At the HSE06 hybrid DFT level, a Ti atom occupying a Zr lattice site complexed with a La atom occupying a Zr lattice site in monoclinic zirconium dioxide (charge 0, spin 1/2, about C1 symmetry, nucleus: Zr with 7 O at 2.02 to 2.36 Å, 2.18 Å from the atom with the most spin) (remark: a lower, rearranged state exists; the isotropic part is numerically unsure by about 3 MHz; the isotropic part lacks core polarization) shows an isotropic ⁹¹Zr hyperfine coupling a of 13.2 MHz.
According to r²SCAN on HSE06 geometries, a Ga atom occupying a Hf lattice site complexed with an Al atom occupying a Zr lattice site in ordered Hf$_{0.5}$Zr$_{0.5}$O$_2$ (space group No. 7) (polar orthorhombic phase, Hf and Zr in alternate (001) planes, charge -1, spin 1/2, about C1 symmetry, nucleus: Zr with 7 O at 2.01 to 2.42 Å, 2.42 Å from the atom with the most spin) (remark: this charge is never the stable one; the isotropic part is numerically unsure by about 3 MHz; the isotropic part lacks core polarization; in a test radical the isotropic part was over 25% off the all-electron value) has an isotropic ⁹¹Zr hyperfine coupling a of 7.10 MHz.